First-principles data

Compound; Space group; System; Functional; Remark; Result
Al(C2H5)F2* → Al(C2H5)F* + F* on the Al-terminated NiAl(100) surface; -; -; RPBE//rev-vdW-DF2; this method puts whole depositions too far uphill; reaction energy (each species adsorbed separately) -0.04 eV
a-SiO2 slab with a surface OH concentration of 4.1 per nm²; -; "reaction (O)2Ta(NMe2)3* + H2O → (O)2Ta(NMe2)2(OH)* + HNMe2 (co-reactant's ligand exchange; following O-H* + Ta(NMe2)5 → O-Ta(NMe2)4* + HNMe2 and then O-H* + O-Ta(NMe2)4* → (O)2Ta(NMe2)3* + HNMe2; the grafted Ta is bonded to two O of the surface), cell area 1.45 nm²"; r²SCAN+rVV10; one patch of a glass that a learned potential made; "H-N distance at the transition state (a bond that the reaction forms) 1.44 Å; Ta-O distance at the transition state (a bond that the reaction forms) 2.24 Å; O-H distance at the transition state (a bond that the reaction breaks) 1.11 Å; Ta-N distance at the transition state (a bond that the reaction breaks) 2.16 Å; lower bound on the transition state's imaginary frequency 492 cm-1"
InGaZnO4 (IGZO); P2/m, No. 10; nearest-neighbor V_{In}–W_{In} pair, Ga and Zn ordered in rows, charge -1, spin 1/2, on the In site with 6 O at a mean 2.19 Å and the In site with 6 O at a mean 2.19 Å, about C1 symmetry, nucleus: Ga with 5 O at 1.87 to 2.17 Å, 3.57 Å from the atom with the most spin; PBEsol on HSE06 geometries; "sensitive to the k-mesh; the isotropic part lacks core polarization"; "isotropic ⁶⁹Ga hyperfine coupling a 54.2 MHz; axial ⁶⁹Ga hyperfine coupling b (A∥ = a + 2b) 2.44 MHz"
In-Zn-O in the amorphous phase (In:Zn at. ratio 5:1); -; In atom (bonded to 6 O at 2.07 to 2.36 Å), quenched structure 4, no defects; r²SCAN with semicore states; "such values missed their lab check, which had only other elements; a learned potential made the glass"; quadrupole coupling C_Q of ¹¹⁵In -246 MHz
CH3OH* dissociation into CH3O* + H* on the Rh(211) surface at an acac coverage of 1.7 nm⁻²; -; 1.78 nm² cell, acac: acetylacetonate; optB88-vdW//rev-vdW-DF2; "the same calculation in rev-vdW-DF2 missed its lab check on clean surfaces' barriers; the barrier may be too high, as the path starts above the reactants' lowest state; any barrier to entering the layer is left out"; energy of the transition state relative to the gas-phase reactant -0.24 eV
the reaction Ta((CH3)3CN)(N(CH3)2)2(NH2)* → Ta((CH3)3CN)(N(CH3)2)(NH2)* + N(CH3)2* on N-terminated ε-TaN(10-11); -; -; RPBE//rev-vdW-DF2; -; activation barrier from the adsorbed reactant 0.29 eV
monolayer of WSe2; -; one impact of a neutral 50 eV Ar atom, incident along the normal, aimed at a point 0.1 Å from the middle of the widest gap between the top atoms, on a line that passes 1.81 Å from Se at the top and 1.94 Å from Se at the top, slab at 0 K, depths below the host's highest atom, negative above it; r²SCAN molecular dynamics; one trajectory, not a mean; "kinetic energy of the slab (at 0.8 fs) 0.00 eV; kinetic energy of the slab (at 5 fs) 0.00 eV; kinetic energy of the slab (at 9.2 fs) 0.00 eV; kinetic energy of the slab (at 13.5 fs) 0.03 eV; kinetic energy of the slab (at 18 fs) 0.32 eV; kinetic energy of the slab (at 19.9 fs) 0.68 eV"
hydroxylated anatase TiO2(001) surface with a terminal OH density of 4.7 nm⁻²; -; reaction O-H* + TiBr4 → O-TiBr3* + HBr (first ligand exchange), 1.28 nm² supercell; HSE06-D3(BJ)//r²SCAN+rVV10; not checked against measurements; "reaction energy (from the separated reactants to the separated products) -0.27 eV; reaction energy (from the separated reactants to the separated products, at the best site found) -0.73 eV; reaction energy (from the separated reactants to the adsorbed products, before desorption) -0.43 eV; desorption energy of the gaseous product 0.16 eV"
a-Ga2O3; -; "O atom (bonded to 3 Ga; 2.50 Å from the defect) at interstitial H (charge -1; as a hydroxyl; nearest metals Ga at 2.4 Å, Ga at 2.4 Å, Ga at 2.5 Å, Ga at 3.0 Å and Ga at 3.2 Å)"; r²SCAN; "such values missed their lab check; a learned potential made the glass; metals trap two of the electrons"; "quadrupole coupling C_Q of ¹⁷O 4.03 MHz; field-gradient asymmetry η 0.15"
a-Al2O3 surface, OH coverage 7.2 nm⁻²; -; etch step *Al + *OH + HF(g) → *Al-F + H2O(g) (HF turning OH into H2O), 1.11 nm² supercell; r²SCAN+rVV10; "not checked against measurements; a barrierless path may exist; one patch of a glass that a learned potential made; other bonds change too; the surface is metastable, as it has a lower form"; "activation barrier (from the adsorbed state) 0.24 eV; transition-state energy (relative to the separated reactants) -0.75 eV; reverse barrier (from the adsorbed products) 0.11 eV"
HfB2 (hafnium diboride); P6/mmm, No. 191; osmium diffusion via vacancies, occupying the Hf lattice site, associated with a missing Hf atom; RPBE on r²SCAN geometries; "not checked against measurements; may not be converged with the cell's size"; solute-vacancy binding energy (positive if they attract) 0.82 eV
V2AlC (vanadium aluminum carbide); P63/mmc, No. 194; point defect Pd_{Al}; RPBE on r²SCAN geometries; not checked against measurements; solution energy (against bulk Pd and bulk Al) 0.12 eV